rhombohedral RuCo3Si8 (space group R-3m), +2.4% (0001) biaxial strain by r²SCAN => DOS near E_F (about ±0.4 eV) 0.377 states/eV per atom, E(ε) − E(0) 13.91 meV/atom, mean in-plane stress σ_∥ (positive = tensile) 6.206 GPa
MnFePtNi9 (space group P4mm), -1% biaxial strain in the (110) plane by PBE => DOS near E_F (about ±0.4 eV) 1.127 states/eV per atom, spin polarization near the Fermi level -40.06 %, largest atomic spin magnetic moment 3.341 μ_B, E(ε) − E(0) 2.824 meV/atom, mean in-plane stress σ_∥ (positive = tensile) -3.886 GPa